CH2C(CH2)NH_ads → CH2C(CH2)N_ads + H_ads on silicon-terminated CoSi2(111) by harmonic transition-state theory on rev-vdW-DF2 (remark: this method missed its lab check on barriers) => log10 of the forward rate constant in s⁻¹ (200 °C) 4.4, log10 of the forward rate constant in s⁻¹ (300 °C) 5.9, log10 of the forward rate constant in s⁻¹ (400 °C) 6.9, log10 of the backward rate constant in s⁻¹ (300 °C, per site at unit coverages) 5.8
InGaZnO4 with an amorphous structure, one He atom, at one cell's bottleneck, in a ring of 1 Ga, 1 In, 2 Zn and 4 O atoms, centred 1.58 Å from the nearest atom of the undisturbed glass, closest contact He to Zn 1.85 Å by r2SCAN+rVV10 (remark: a learned potential made the glass) => length of the hop over the barrier 4.6 Å, largest net move of an atom of the glass in the hop over the barrier 0.5 Å, barrier of that single hop from its shallower side (at coarser settings) 0.89 eV, barrier of that single hop from its deeper side (at coarser settings) 1.12 eV